DFT results

Formula  Functional  Remark  Formation energy w.r.t. SiH₄(g) + H₂(g) [eV]
surface-bound SiH₃SiH on (210)-oriented HfSi (silicon termination, axial lengths b < c < a)  rev-vdW-DF2  this method missed its lab check; an adsorbate has partly split  -1.31